Q: What does r2SCAN meta-GGA give for a gallium interstitial (Ga_i) in cubic gallium phosphide (charge state +3)?
A: The Bader charge of one Ga atom 0.0 Å from the defect center is 0.83 e, the q_Bader(P) averaged over 4 atoms 2.4 Å from the defect center is -0.89 e, the q_Bader(Ga) averaged over 6 atoms 2.9 Å from the defect center is 0.79 e and the q_Bader(P) averaged over 5 atoms 4.6 Å from the defect center is -0.77 e.

Q: What does r2SCAN meta-GGA give for Ca on Ga's site next to P on N's site in wurtzite GaN (space group P63mc) (charge +1)?
A: The Bader charge of one Ga atom 2.4 Å from the defect center is 1.38 e, the q_Bader(Ga) averaged over 2 atoms 2.5 Å from the defect center is 1.44 e, the Bader charge of one N atom 2.9 Å from the defect center is -1.66 e, the q_Bader(N) averaged over 2 atoms 3.0 Å from the defect center is -1.67 e, the Bader charge of one N atom 3.1 Å from the defect center (lower value of the 2 types at that distance) is -1.67 e and the q_Bader(N) for one atom 3.1 Å from the defect center (higher of 2 distinct values at this distance) is -1.61 e.

Q: What does r2SCAN on r2SCAN+rVV10 geometries give for a surface Ga atom (bonded to 3 As, and to O of the adsorbate; 0.5 Å below the adsorbate-free surface's top heavy atom) beside intact adsorbed iPrOH on clean GaAs(110) (θ = 0.74 nm⁻²)?
A: The ground-state partial charge on Ga from Bader analysis is 0.86 e and the atoms-in-molecules (AIM) charge on Ga with the core vacancy present and its charge counted is 0.83 e.

Q: What does r2SCAN meta-GGA give for substitutional Ga on the Ti site in amorphous TiSi (sample mean, one value per site) (remark: a learned potential made the glass)?
A: The QTAIM charge of Ga is -0.17 e, the Ga Bader volume is 16.3 Å³, the magnetic moment on Ga is 0 Bohr magnetons and the shortest interatomic distance from Ga is 2.54 Å.

Task: estimate the r2SCAN meta-GGA result for gallium diffusion via vacancies in nickel disilicide (NiSi2) (space group Fm-3m) (substituting for Si, as a complex with a vacant Si site).
Answer: QTAIM charge of Ga in the ground-state configuration 0.50 e, μ(Ga) in the lowest-energy state 0 Bohr magnetons, relaxation volume Ω_rel of the lowest-energy state -8.1 Å³, shortest Ga-Ni distance in the lowest-energy state 2.39 Å and shortest Ga-Si distance in the lowest-energy state 2.69 Å

Q: What does r2SCAN+rVV10 give for one Ga atom on free-standing monolayer 1T-ZrS2 with two S vacancies, one in each face and as close as they can be (where it lands)?
A: The QTAIM charge of Ga is 0.21 e, the minimum Ga–S distance is 2.64 Å and the minimum Ga–Zr distance is 3.27 Å.

Task: estimate the r2SCAN meta-GGA result for gallium incorporated on the aluminum sublattice (Ga_Al) in rhodium aluminide (RhAl) (space group Pm-3m).
Answer: q_Bader(Ga) 0.60 e, magnetic moment on the Ga atom 0 Bohr magnetons, relaxation volume 0.6 Å³, minimum Ga-Rh distance 2.58 Å and minimum Ga-Al distance 2.99 Å